{"compound": "ZnBe2Te3", "space_group": "Cc", "method": "r²SCAN", "total magnetic moment per atom [μ_B/atom]": 0.0}
{"compound": "MgNi2", "space_group": "Fd-3m, No. 227", "method": "r²SCAN+rVV10", "ρ [g/cm^3]": 6.20, "E_hull (compound itself excluded from the hull) [meV atom⁻¹]": 5, "cohesive energy (E_coh) [eV atom⁻¹]": 4.02, "total density of states (TDOS) at E_F [per eV per atom]": 0.81}
{"compound": "(211) La3MgN surface", "space_group": "Pm-3m, No. 221", "method": "r²SCAN+rVV10", "surface energy per unit area [J m⁻²]": 1.0}
{"compound": "ZnZr8N4", "space_group": "I4/m, No. 87", "system": "Pd as a dilute alloying solute", "method": "r²SCAN", "dissolution energy of palladium [eV]": -1.09, "solution enthalpy ΔH_sol of Pd at the solid solubility limit [eV]": 0.27, "misfit volume of Pd [Å³]": -3.0}